At the r2SCAN ΔSCF on r2SCAN+rVV10 geometries level, a V atom (in Cl2OV; bonded to O and 2 Cl, and to 3 O of the surface) of the adsorbed product of the step O-H* + VOCl3 → O-VOCl2* + HCl on hydroxylated α-Al2O3(0001) slab carrying 15.3 bridging OH groups per square nanometer of surface (coverage 0.73 per nm²) (remark: its lab check passed, but had no case like this; its calibration, in a metal, may not carry over; the product may have lower forms; less sure, as electrons probably drifted into a level that the hole pulls down; less sure for a transition metal in a compound) shows a V 2p3/2 core-level binding energy (CLBE, from the surface's pre-adsorption vacuum level, aligned to one measured peak) of 521.12 eV. According to r2SCAN meta-GGA, an O atom (bonded to 3 In and 1 Ga; 2.76 Å from the defect) at an O vacancy holding two H (charge 0; as two H on metals; the missing O was bonded to 1 In, 1 Ga and 1 Zn; nearest metals Ga at 1.8 Å, Zn at 1.9 Å, In at 2.2 Å, Ga at 3.2 Å and Ga at 3.5 Å) in amorphous In-Ga-Zn-O (In:Ga:Zn = 3:2:1) (remark: not checked against measurements; a learned potential made the glass; with the core hole its sign may differ) has an O 1s binding energy shift in the initial-state approximation, relative to the O mean in the pristine film of 0.11 eV and an initial-state chemical shift of the O 1s XPS binding energy from the same atom's defect-free value of -0.14 eV. According to r2SCAN meta-GGA, an O atom (bonded to 1 In, 1 Ga and 1 Zn; 3.94 Å from the defect) at an O vacancy (charge +2; the missing O was bonded to 2 Ga; nearest metals Ga at 1.6 Å, Ga at 2.7 Å, Zn at 2.8 Å, Ga at 3.1 Å and In at 3.5 Å) in amorphous In-Ga-Zn-O (In:Ga:Zn = 1:3:2) (remark: not checked against measurements; a learned potential made the glass; includes a lasting rearrangement of the glass; without the cell's charged background, about 0.2 eV higher per unit of positive charge; with the core hole its sign may differ) has an O 1s binding energy shift in the initial-state approximation, relative to the O mean in the pristine film of -0.10 eV and an initial-state chemical shift of the O 1s XPS binding energy from the same atom's defect-free value of 0.35 eV. According to HSE06 on r2SCAN geometries, an extra Ni atom in amorphous LaAlO3 (charge +2, Fermi level at mid-gap, mean over cells' lowest sites) (remark: not checked against measurements; a learned potential made the glass) has a solution energy with a gas-phase Ni atom as reference of -3.20 eV. At the r2SCAN with semicore states level, an O atom (bonded to 2 In and 1 Ga at 1.93 to 2.11 Å) in a-In-Ga-O (cation ratio In:Ga = 1:1) (defect-free, quenched sample 7) (remark: such values missed their lab check; a learned potential made the glass) shows a ¹⁷O quadrupolar coupling constant C_Q of 5.06 MHz. At the PBE0-D3(BJ) on r2SCAN+rVV10 geometries level, the reaction Se-Se + H2O → Se-OH + H-Se of one molecule with one Se-Se bond in As2Se3 (amorphous) (at one 2.36 Å bond picked for a low transition state, with the attacked Se bonded to 1 Se and 1 As, and the leaving Se to 1 Se and 1 As at an angle of 99° to the bond) (remark: a learned potential made the glass) shows a computed HOMO–LUMO gap at Γ of the initial molecule-free cell of 2.72 eV, a computed Eg (supercell, Γ, pre-reaction complex) of 2.67 eV and a computed band gap Eg of the simulation cell (Γ point, product) of 2.63 eV. According to r2SCAN+rVV10, the reaction HI(g) → I(surface) + 1/2 H2(g) on aluminum (100) surface, bare before adsorption, with 9.4 × 10¹⁴ I atoms/cm² adsorbed (1.27 nm² cell) (remark: this method missed its lab check; a rebuilt layer, which a real surface needn't reach) has a cumulative average reaction energy up to this coverage, starting from zero of -1.40 eV. At the r2SCAN meta-GGA level, H interstitial in amorphous In-Ge-O (In:Ge = 5:1) (155-atom sample no. 5, Fermi level at the conduction band minimum, against ½H2) (remark: a learned potential made the glass; the activation energy is too high, to judge by measurements on In-Ga-Zn oxides) shows a formation plus migration energy for long-range diffusion, from the lowest-energy site, charge state +1 of -0.47 eV. According to B3LYP-D4/C-PCM, the second transition state in the aqueous cleavage of the Si-Si bond of SiH2F-SiH3 (a cluster model of silicon) by HF2⁻ with NH4⁺ (3 further explicit waters, etchant at 1 mol/L, its parts already together, associative path; at this point: Si-Si breaks) has a Si-Si bond distance (bond to the leaving group) of 3.175 Å and an imaginary frequency (absolute value) of 63 cm⁻¹. According to DFT (PBEsol), the band of the skeletal bend at Al bonded to four O (mixed with the Ga-O stretch of O bonded to Al, Ga and Zn; the higher in wavenumber of 2 such; one mode per cell) at the reacting site after the step O-AlMe(OiPr)* + H2O → O-Al(OH)(OiPr)* + CH4 (earlier: AlMe2(OiPr) monomer binds at O-H and loses Me as CH4) on a-InGaZnO4 surface at a coverage of 6.9 OH/nm² (1.2 nm² cell) (remark: such values missed their lab check in r2SCAN+rVV10; one small patch, and a learned potential made the glass; the product may have lower forms; less sure, as it couples to atoms that were held) has a harmonic vibrational wavenumber ν̃ of 514 cm⁻¹. At the transition-state theory on HSE06-D3(BJ)//r2SCAN+rVV10 level, the reaction O-AlEt2* + H2O → O-AlEt(OH)* + C2H6 (co-reactant's ligand exchange; following O-H* + AlEt3 → O-AlEt2* + C2H6; the grafted Al is bonded to two O of the surface) on hydroxylated HfO2(001) of the monoclinic phase, with 7.6 bridging OH groups per nm² (1.06 nm² cell) (remark: r2SCAN+rVV10 missed its lab check on barriers; the barrier may be largely the molecule's release from another site) shows a log10 of the rate constant (s⁻¹) for reaction from the adsorbed state at 400 °C of 6.5. At the transition-state theory on r2SCAN+rVV10 level, one Br atom on free-standing monolayer 1H-MoS2 with one S vacancy in the upper face (remark: not checked against measurements; bonds of the sheet break open; the atom probably desorbs more easily than it passes; rough, by a factor of ten or more; no tunnelling) shows a log10 k_pen (s⁻¹), from where it lands from above, 25 °C of -126.3, a log10 of the prefactor for crossing the barrier through the sheet in s⁻¹ (from where it lands from above, 25 °C) of 12.2, a log10 k_pen (s⁻¹), from where it lands from above, 400 °C of -49.1 and a log10 of the prefactor for crossing the barrier through the sheet in s⁻¹ (from where it lands from above, 400 °C) of 12.2. According to rev-vdW-DF2, atomic H on the TiN(100) surface (1.4 H atoms/nm², most stable site) (remark: run without spin, though it may be magnetic) has a H local vibrational mode (LVM) frequency, lowest of three, host frozen of 460 cm⁻¹, a median of the three hydrogen vibration frequencies in the rigid-lattice approximation of 470 cm⁻¹ and a H local vibrational mode (LVM) frequency, highest of three, host frozen of 1469 cm⁻¹. At the optB88-vdW on rev-vdW-DF2 geometries level, an ordered monolayer of the phosphonic acid C12H11O3P (R-PO(OH)2 → RPO3H* + ½ H2, R = biphenyl-4-yl) on bare Ni(111) substrate (3.21 molecules per nm², 1 per cell) (remark: not checked against measurements) shows a reaction energy per molecule relative to the uncoated surface and gas-phase molecules (negative = favorable) of -2.48 eV. According to r2SCAN on HSE06 geometries, the (Ga(Hf) + Y(Hf)) complex in HZO (Pc) (polar orthorhombic phase, Hf and Zr in alternate (001) planes, charge -1, spin 1/2, about C1 symmetry, nucleus: Y with 7 O at 2.15 to 2.52 Å, part of the defect, 2.52 Å from the atom with the most spin) (remark: a lower, rearranged state exists) has a spin density integrated over the atom's Voronoi cell of 0.001 electrons. According to B3LYP-D4/C-PCM, the second intermediate in the aqueous cleavage of the B-O bond of BF2-OSi(OH)3 (a cluster model of borosilicate glass) by water (helped by NH3) (3 further explicit waters, etchant at 1 mol/L, associative path; at this point: adduct) has a distance between the central B and the leaving O of 1.518 Å. According to DD-RSH-CAM, an Au(Al) center in GaAl3P4 (P-43m) (an ordered alloy) has a photoluminescence linewidth at 300 K for recombination of a conduction-band electron with the defect in charge state 0 of 0.24 eV. According to HSE06 at r2SCAN's lattice, the (F(O) + H(i)) complex in cubic yttria (charge 0, C1 symmetry, local vibrational mode: the 2nd highest of 3) has a harmonic frequency calculated in the 80-atom host supercell with one k-point of 1136 cm⁻¹. According to r2SCAN meta-GGA, Si-site Pd impurity at the 90-degree Shockley partial dislocation in silicon (Fd-3m) (Burgers vector 1/6⟨112⟩, line along ⟨110⟩, glide plane (111), core structure: glide set, with the single-period reconstruction, one defect per 15.4 Å of line) (remark: not checked against measurements) has a Fermi level above the bulk VBM at which the defect in the bulk changes between charge states +1 and 0 of 0.24 eV and a Fermi level above the bulk VBM at which the defect in the bulk changes between charge states 0 and -1 of 0.66 eV. According to HSE06 on r2SCAN geometries, a Zn atom (bonded to 4 O; to 5 O without the defect; 3.89 Å from the defect) at interstitial H (charge +1; as a hydroxyl; nearest metals In at 2.6 Å, In at 2.7 Å, In at 2.8 Å, In at 2.9 Å and In at 3.0 Å) in a-In-Zn-O (cation ratio In:Zn = 2:1) (remark: such values missed their lab check; a learned potential made the glass) has a ⁶⁷Zn NMR quadrupolar coupling parameter C_Q of -21.1 MHz. At the r2SCAN meta-GGA level, an ordered alloy with Ag on 1 of 16 Mo sites in Mo (Im-3m) (neutral Mo15Ag cell of symmetry Pm-3m, in tension along [100], other stresses relaxed) shows a dilatation at 12.5% applied strain in tension of 4.2 %, a dilatation at 13.8% applied strain in tension of 4.2 % and a dilatation at 15% applied strain in tension of 4.3 %. At the HISS level, C on O's site with added H near the interface of amorphous Al2O3 on β-Ga2O3(-201) (0.8 Å into the β-Ga2O3 from interface 1) (remark: one site in one model; the defect moves or rebonds away from this site; the passivant doesn't stay bonded at the defect; an unsure charge correction; not checked against measurements) shows a binding energy of H relative to a free H atom (positive if bound), charge state +6 before and after binding of 1.22 eV, a binding energy (positive if bound) relative to a free H atom (Fermi level at the VBM of β-Ga2O3) of 5.83 eV and a binding energy (positive if bound) relative to a free H atom (Fermi level at mid-gap of β-Ga2O3) of 3.15 eV. According to HSE06 ΔSCF, a Zn atom (bonded to 3 O at 1.97 to 2.07 Å and 1 N at 2.00 Å; bonded to the added N; 3.1 Å into the amorphous InGaZn4O7 from the interface) at an O vacancy with added N (charge +4; spin moment 1 μB; 1.7 Å into the amorphous InGaZn4O7 from the interface) in a stack of amorphous Al2O3 on amorphous InGaZn4O7 (remark: atoms' shifts narrowly missed their lab check; one small model of the interface; the mean of any spin-split line; includes a wider rearrangement of the stack; atoms move off their sites) has a core-level shift (CLS) of Zn 2p from its mean binding energy inside the pristine (defect-free) amorphous InGaZn4O7 of 1.29 eV. According to r2SCAN-D4/SMD//B3LYP-D4, the aqueous cleavage of the Si-O bond of Si(OH)3-OSiH3 (a cluster model of SiO2) by H3PO4 (6 further explicit waters, etchant at 1 mol/L, associative path) (remark: this method missed its lab check; a structure keeps a stray imaginary mode) has a ΔG of the second intermediate vs. separated reactants (adduct, 25 °C) of 56.9 kJ/mol. At the HSE06 hybrid DFT level, an Os(Ga) center in zinc-blende gallium phosphide (charge 0, spin 1/2, about C3v symmetry, nucleus: P with 4 Ga at 2.36 Å, 6.0 Å from the atom with the most spin, mean of 3 alike) (remark: the isotropic part lacks core polarization) shows a ³¹P Fermi contact hyperfine constant of 56.9 MHz and an anisotropic part of the ³¹P hyperfine tensor, (A∥ − a_iso)/2 of 6.03 MHz. At the transition-state theory with Eckart tunneling on ωB97M-V//ωB97X-D3(BJ) level, the gas-phase silylation reaction Ru(CH2CHCH2)2(cod) + Si2H6 ⟶ Ru(CH2CHCH2)(SiH3)(cod) + SiH3CH2CHCH2 (cod: 1,5-cyclooctadiene) (remark: not checked against measurements; part of the path wasn't followed, so the barrier may be higher; a far lower saddle may exist; another path may be far faster) shows a common logarithm of the limiting high-pressure reaction probability per collision at 100 °C of -20.2, a common logarithm of the limiting high-pressure reaction probability per collision at 200 °C of -17.0, a common logarithm of the limiting high-pressure reaction probability per collision at 300 °C of -14.8 and a common logarithm of the limiting high-pressure reaction probability per collision at 400 °C of -13.3. At the ωB97X-D3(BJ) level, the transition state of the gas-phase silylation Co(Me-amd)2 + SiH4 → Co(Me-amd)(SiH3) + HMe-amd (quartet path; HMe-amd: N,N'-dimethylacetamidine, Me-amd: N,N'-dimethylacetamidinate) shows a r(H–N) for the bond being formed of 1.43 Å and a Mayer bond order of the developing hydrogen–nitrogen bond of 0.24. According to RPBE//r2SCAN+rVV10, the etch step *NbF + *F → NbF2(g) (the Nb is an adatom, and takes F from the terrace) on Nb(110) with 3.3 F/nm² on the terrace (1.23 nm² cell) (remark: not checked against measurements; a higher saddle may lie on the way; the open-shell product is less sure) has an overall energy barrier, desorption included (largest energy rise from any state to any later state) of 3.45 eV. According to optB88-vdW//rev-vdW-DF2, SiH3SiHSiH3 adsorbed on Si-terminated MnP-structured RhSi(011) (b < a < c) precovered with 8.8 Cl nm⁻² (1.58 nm² cell) (remark: the same calculation in rev-vdW-DF2 missed its lab check on clean surfaces; an adsorbed state may be short-lived) has a ΔE_form (ref. SiH4(g) and H2(g)) of -1.21 eV. At the ωB97M-V//ωB97X-D3(BJ) level, the gas-phase dissociation Mo(CO)5(NMe3) → Mo(CO)5 + NMe3 (remark: not checked against measurements) shows a BDE(0 K) of 1.29 eV. According to rev-vdW-DF2, Ta(CH3)3(NH2)Cl2(ads) → Ta(CH3)3(NH)Cl2(ads) + H(ads) on ε-TaN(10-11) (N termination) (remark: this method puts whole depositions too far uphill; a bond is so stretched that an adsorbate may be little more than its pieces; a pose with a barely broken bond is lower) has a ΔEr (each adsorbed species calculated separately) of -1.26 eV. According to HSE06 on r2SCAN geometries, an O atom (bonded to 2 In and 1 Ga; 2.75 Å from the defect) at an O vacancy holding one H (charge +1; as H on metal; the missing O was bonded to 1 In and 2 Ga; nearest metals Ga at 1.9 Å, In at 2.3 Å, Ga at 2.5 Å, Ga at 2.8 Å and Ga at 3.5 Å) in a-In-Ga-O (cation ratio In:Ga = 1:2) (remark: such values missed their lab check; a learned potential made the glass; the sign means little, as η is near 1) has a ¹⁷O quadrupolar coupling constant C_Q of 4.59 MHz.